Calculated properties

With r2SCAN, we obtain for H interstitial in 3:2:1 (In:Ga:Zn) amorphous In-Ga-Zn oxide (mean over samples, E_F = E_CBM, vs. ½H2) (remark: a learned potential made the glass; not checked against measurements) a formation energy E^f[X^q] of the lowest-energy site, q = +1 of -1.25 eV and an energy of formation at the most favourable site (charge -1, only the hydride included at -1) of 0.96 eV.
Calculations on Zn/Ge co-substituted wurtzite AlN with cation-site fractions of 4.17% Zn and 4.17% Ge (cell and ions relaxed to zero stress, single Al44Zn2Ge2N48 SQS cell) with PBEsol (remark: the same calculation in r2SCAN+rVV10 missed its lab check) yield an ε_∞ perpendicular to c of 4.66 and an ε∞ (E ∥ c) of 4.90.
Calculations on an Si2=N• dangling bond near the Si3N4/polar Al0.25Ga0.75N interfaces (3.3 Å into the amorphous Si3N4 from interface 2, the N face, (000-1), of Al0.25Ga0.75N against Si3N4, total charge 0, reaction: N• + H2 → N-H + H) with r2SCAN + transition-state theory with a kT/h prefactor (remark: one path at one site in one model; the released atom ends up bonded, not free; more than one step, with one saddle converged; the reactants have a lower arrangement; not checked against measurements) yield a log10 k_f (k_f in s⁻¹, ZPE-corrected) at 125 °C of 9.5 and a log10 k_f (k_f in s⁻¹, ZPE-corrected) at 400 °C of 11.1.
With HSE06 on r2SCAN+rVV10 geometries, we obtain for Zr_Ti at the 180° domain wall parallel to (100) in the tetragonal phase of PbTiO3 (a and b locked to those of SrTiO3, defect with q = 0 at (0.5, 0.5, 0.5) (non-polar parent cell, fractional), A_wall = 65 Å² per defect) (remark: not checked against measurements) a binding energy of the defect to the domain wall, positive for attraction of 0.095 eV and an absolute energy difference between the two domains of 0.001 eV.
Calculations on the gas-phase oxidative addition Ru(tmm)(CO)2 + CH3CH2I → Ru(C2H5)(tmm)I(CO)2 (tmm: trimethylenemethane) with ωB97X-D3(BJ) yield a ΔS‡ (298 K, 1 bar, singlet path, vs. separated reactants) of -182.5 J/(mol K) and a ZPE contribution to ΔH‡ relative to the separated reactants on the singlet surface of 0.9 kJ mol⁻¹.
With rev-vdW-DF2 with spin-orbit coupling, we obtain for a stack of 3 H-MoTe2 monolayers arranged as AbA CaC AbA (stacking written from the bottom layer up, anion sites capitalized) (remark: not checked against measurements) a ΔV (electrostatic potential averaged over atomic sites, layer 2 − layer 1, counted from the bottom) of 62.2 mV and a ΔV (electrostatic potential averaged over atomic sites, layer 3 − layer 2, counted from the bottom) of -62.2 mV.
With r2SCAN+rVV10, we obtain for a Ga dangling bond back-bonded to three N atoms near the Al2O3/Al0.25Ga0.75N(0001) interface (0.9 Å into the Al0.25Ga0.75N from interface 1, the Ga face, (0001), of Al0.25Ga0.75N against Al2O3, total charge 0, reaction: Ga• + NH3 → Ga-NH2 + H) (remark: one path at one site in one model; the released atom ends up bonded, not free; not checked against measurements) a reverse reaction barrier of 0.38 eV.
Calculations on aqueous-phase C7H6O2 (singlet, protonated at carboxyl O; ligand, in any protonation state: benzoate) with ωB97M-V/SMD//B3LYP-D4 with no outer waters yield a minimum donor-atom IAO partial charge of -0.60 e and a most positive IAO partial charge among the hydrogen atoms of 0.432 e.
With r2SCAN on r2SCAN+rVV10 geometries, we obtain for a Ti atom (bonded to 4 I, and to 3 O of the surface) of intact adsorbed TiI4 on hydroxyl-covered (0001) face of alpha-Al2O3 bearing 15.3 bridged OH groups per square nanometre (adsorbed at a surface density of 0.73 × 10¹⁴ per cm²) an atoms-in-molecules (AIM) charge on Ti in the ground state of 1.92 e.
Calculations on the reaction BH2* → BH* + H* (decomposition of an adsorbed fragment; the group's H moves to a surface Si atom that is three or more bonds from its site, and its B atom bonds to a surface Si atom that is two bonds from its site) at the two atoms of one dimer (Si-BH2 and Si-H) on otherwise clean Si(001)-2×1 with one Ge atom in the nearest like top site not bonded to the site (slab model with a 2.36 nm² lateral cell) with HSE06-D3(BJ)//r2SCAN+rVV10 (remark: r2SCAN+rVV10 missed its lab check on barriers; a bare dimer is flat rather than buckled in some state; a spin crossing wasn't calculated; a structure isn't fully relaxed; the surface rearranged as it relaxed) yield a ΔE‡ of 1.97 eV and an activation energy of the reverse reaction of 2.42 eV.
Calculations on a surface Ru atom (bonded to 6 Al and 4 Ru, and to S of the adsorbate; 0.1 Å above the adsorbate-free surface's top heavy atom; one of 2 alike) beside adsorbed atomic S on bare, unpassivated (110) RuAl (adsorbed at a surface density of 1.00 × 10¹⁴ per cm²) with RPBE ΔSCF on r2SCAN+rVV10 geometries (remark: its lab check passed, but had no case like this) yield a ΔBE(Ru 3d5/2) vs. the substrate peak of 0.29 eV.
Calculations on BCl3 on the bare nickel (111) surface (non-dissociative adsorption, θ = 1.20 nm⁻²) with r2SCAN+rVV10 (remark: at best metastable, as a reacted form is lower in r2SCAN+rVV10) yield a total Bader charge summed over the adsorbate atoms, net of nuclear charge of -0.61 e, a change in work function on adsorption (ΔΦ) of -0.20 eV and an unsigned net spin moment of the adsorbate by Hirshfeld population analysis of 0.08 μB.